At the PET-OMat-S (machine-learned potential) level, the (10-11) surface of Hf2S in P63/mmc (8.4 Å film) shows an E_surf of 1.63 J m⁻².
According to PBEsol, a neutral arsenic antisite on the aluminum site (site 2 of 4) in Al₃P₂As in P-4m2 (48-atom supercell, elemental reference states) has a formation enthalpy of 2.54 eV.
According to PET-OMat-S (machine-learned potential), Mg2Pd3Sb in P-3m1 has a formation energy from the elements of -0.64 eV/atom.
At the PBEsol level, NiPtHf₂Si₂ in R3m shows a formation energy from the elements of -0.91 eV/atom.
At the r2SCAN+SOC level, the (001) surface of Zr2InN in Cmcm (6.9 Å film) shows an electron work function of 3.48 eV.
According to GW (G₀W₀@r2SCAN), a neutral missing oxygen atom (site 2 of 4) in ZnMg₂O₃ in Cmmm (48-atom simulation cell) has a computed largest eigenvalue gap in the neighborhood of the Fermi level of 3.899 eV and a computed HOMO-LUMO gap of 3.899 eV.
At the mTASK level, substitutional gold on the copper site in CuSrGe in P2₁3 (substituted fraction x = 1/8) (remark: doubtful: the average over energy may be far from the value at the Fermi level itself, and can even change the other way) shows a DOS near EF (about ±0.4 eV) of 0.397 states/eV per atom.
According to PET-OMat-S (machine-learned potential), TaWMo4 in Cmmm has a K0 of 250 GPa.
According to HSE06, a PtSbAs(001) slab in P2₁/c (film 12.5 angstroms in thickness) (remark: doubtful: it includes the strain energy of another functional's geometry) has an E_surf of 0.85 J m⁻².
According to HSE06, a neutral chromium antisite on the tungsten site (14-fold site) in CrW₈ in I4/mmm (27-atom supercell, W-rich conditions) (remark: doubtful: it includes the strain energy of another functional's geometry) has a formation enthalpy of 0.13 eV.
According to r2SCAN, a ScB₄(100) slab in P4/mbm (film 13.8 angstroms in thickness) has a mean nearest-neighbor separation of 1.821 Å, a height difference between the highest and lowest nuclei in the film of 12.88 Å and a min. internuclear distance of 1.575 Å.
At the PBEsol level, a NiTmSb(110) slab in F-43m (film 6.6 angstroms in thickness) shows a mean nearest-neighbor separation of 2.610 Å, a height difference between the highest and lowest nuclei in the film of 4.612 Å and a min. internuclear distance of 2.560 Å.
According to SOGGA, substitutional calcium on the tungsten site in triclinic WCuO₄ (substituted fraction x = 1/4) (remark: not the ground state; doubtful: it includes the strain energy of another functional's geometry) has a substitutional energy of 4.58 eV.
According to HSE06, the (100) surface of Y2Te3 in Fddd (8.6 Å film) has an E_surf of 0.67 J m⁻².
According to r2SCAN, a MnLiKCl₆(11-20) slab in P312 (film 12.5 angstroms in thickness) (remark: doubtful: the cell's symmetry or starting geometry may have kept it from a lower structure) has an E_surf of 0.30 J m⁻².
At the rVV10 level, a neutral missing selenium atom (site 5 of 8) in ordered NbW₀.₅Mo₀.₅Se₄ in P1 (24-atom supercell, elemental reference states) shows a formation enthalpy of 2.53 eV.
At the r2SCAN+D4 level, an ordered Ga₀.₇₅Al₀.₂₅P₀.₂₅As₀.₇₅(11-20) slab in P3m1 (film 4.0 angstroms in thickness) shows an electron affinity (EA) of 3.69 eV.
At the PBEsol level, Fe₂HfGe in Fm-3m shows a lowest Γ-point phonon frequency excluding acoustic modes (imaginary reported as negative) of 196.2 1/cm.
According to LDA, the neutral magnesium self-interstitial in Mg₂OS in Pmmn (32-atom supercell, elemental reference states) (remark: doubtful: it includes the strain energy of another functional's geometry) has a formation enthalpy of 5.32 eV.
At the revPBE0 level, a neutral missing indium atom (site 2 of 3) in In₃Cu₄ScO₈ in P2/m (32-atom simulation cell) shows a net spin magnetisation per cell of 3 μB and a largest local spin magnetic moment μ_spin of 0.367 μB.
At the MACE-MPA-0+D3(BJ) (machine-learned potential) level, a neutral missing zinc atom (site 2 of 5) in Zn₅MgSe₂Te₄ in P3m1 (36-atom supercell, elemental reference states) shows a formation enthalpy of 2.06 eV.
At the HSE06 level, a neutral N vacancy (next to 1 Nb and 5 Ti) in HfTi4NbN6 in Pm (24-atom cell, from the pure elements) (remark: doubtful: it includes the strain energy of another functional's geometry) shows a formation enthalpy of 2.50 eV.
According to LDA, the (010) surface of CsNa2F3 in Immm (6.9 Å film) has an electron affinity (EA) of 1.45 eV.
At the r2SCAN level, the (010) surface of V3W3Mo2 in Immm (8.7 Å film) shows an E_surf of 3.13 J m⁻².